First-principles data

SevenNet-l3i5 (machine-learned potential) predicts that monoclinic In1 O7 Sc1 Si2 in C2 has a lowest Γ-point phonon frequency excluding acoustic modes (imaginary reported as negative) of 120.7 1/cm.